Computed values

crystal, symmetry, system, method, calculated band gap [eV], lab value
AlBaFGe, P4/nmm, -, PBEsol, 0.00, -
IrPd₇, Fm-3m, -, HSE03, 0.00, -
Nb₃Ti, Immm, -, OFR2, 0.00, -
Ge₄Se₄SnTe, R3m, under biaxial strain of +0.75% in the (0001) plane, r²SCAN, 0.39, -
AlCu₂W, P4mm, -, HSE06, 0.00, -
AsBiHf, P4/nmm, -, PBEsol, 0.00, -
YTeH, P-6m2, -3.6% uniaxial strain along [0001], HSE06, 1.81, -
antiperovskite BiMg₃N, -, P = 5 GPa, GLLB-SC, 1.99, -
wurtzite GaN, P6₃mc, "[1-100] axis strained by +2.4%, remaining dimensions unchanged", B3LYP, 3.34, unstrained GaN (P63mc): band gap = 3.39 eV (bulk)
AsCo₂Ni₂P, Imma, -, WC, 0.00, -
Fr₂S₃, Cmc2₁, -, r²SCAN, 1.62, -
L12 Co₃Ti, -, under biaxial strain of +2.4% in the (110) plane, WC, 0.00, -
NTa₂, P6₃/mmc, at the lattice parameters of Mo₂N, HSE06, 0.00, "unstrained NTa2 (hexagonal, P63/mmc): band gap = 0 eV (metallic, no gap)"
ordered Sc₀.₅In₀.₅N, P4/nmm, -, LDA (VWN), 0.40, -
ordered Hf₀.₅Ti₀.₅Se₂, P2/m, P = 4 GPa, r2SCAN+D3(BJ), 0.00, -
Zr2Ga, I4/mmm, -, BLYP, 0.00, "Zr2Ga (C16, I4/mcm): band gap = 0 eV (a metal, no gap)"
Al₃Ga₃P₂Sb₄, P3m1, +1.5% axial strain in the [11-20] direction, PBEsol+D3, 0.00, -
B₈Ti₃Y, P6/mmm, -, MS-B86bl, 0.00, -
Co2Fe3, C2/m, +2.4% biaxial strain in the (001) plane, HSE06, 0.00, -
ZrTaSn2S8, C2/m, -, PBEsol, 0.00, -
Cd₅MgTe₆, P3m1, -, DD-r2SCANH, 2.12, -
ordered In₀.₂₅Al₀.₇₅P, Amm2, -, HSE06, 2.08, -
Hg2Zn3S4Se, Imm2, -, HSE06, 1.50, -
MgAg2SnSe4, I-4, -, r2SCAN0, 2.03, -